Computed values

GeSiCSn (R3m); RPA@r2SCAN; formation energy from the elements: 0.31 eV/atom
ordered Zr0.25Ti0.75Zn (#99); r²SCAN; average DOS within approximately ±0.2 eV of the Fermi level: 0.779 states/eV per atom